Simulation summary

Si1 W1 Zr1 (P-62m, No. 189)
functional: TPSS
calculated VBM–CBM gap: 0.00 eV